Calculated properties

At the level of a mean-field microkinetic model on optB88-vdW//rev-vdW-DF2 (worse than guessing on published processes), thermal ALD of Ru on Ru(10-11) from Ru(Me-amd)2(CO)2, then O2 (doses: 10 Pa for 2 s then 100 Pa for 10 s, with 5 s purges, Me-amd: N,N'-dimethylacetamidinate) (remark: this model missed its lab check; the precursor already loosens a ligand as it lands; the model has no sink for the precursor's carbon, so any that stays limits growth; saturation is unsure, as dense layers rebuild the surface; no growth of Ru, with solid RuO2 favoured; that may be false, as this functional puts deposition too far uphill) shows a net Ru growth per cycle (100 °C) of 0.00 atoms/nm² and a net Ru growth per cycle (200 °C) of 0.00 atoms/nm².